DFT results

1. ordered Si0.5Ge0.5 (space group I-4), on the lattice of SiSn: DFT-r2SCAN elastic stiffness coefficient c44 45.39 GPa, Poisson's ratio ν_H in the Hill approximation -0.086, longitudinal wave speed c_L in a polycrystal 5.024 km/s, polycrystalline shear wave velocity 3.691 km/s, Θ_D (elastic) 395.6 K
2. CaMnWO6 (space group P312): LAK (remark: doubtful: it includes the strain energy of another functional's geometry) formation enthalpy -2.6 eV/atom
3. cupric sulfate (space group I-4): DFT-HSE06 (remark: doubtful: the cells may be in different spin or electronic states, so their differences needn't come from the stated change) net spin moment 0.2 μ_B/atom
4. Rh4CuAl5 (space group P4/mmm), +2.4% biaxial strain in the (001) plane, other dimensions held: DFT-HSE06 theoretical bandgap 0.0 eV